DFT results

We ran PBEsol on a neutral W vacancy (V_{W}) in δ-tungsten carbide (36-site supercell) and found that its average outward relaxation of the first-neighbor shell around the defect is 0.096 angstrom and its largest displacement of a host atom is 0.110 angstrom.

We ran PBE on a neutral Si vacancy (V_{Si}) (next to 2 Mo, 2 Nb, 5 Si and 1 W) in orthorhombic NbWMoSi6 (Imm2, #44) (27-site supercell) and found that its average outward relaxation of the first-neighbor shell around the defect is -0.005 angstrom and its largest displacement of a host atom is 0.106 angstrom.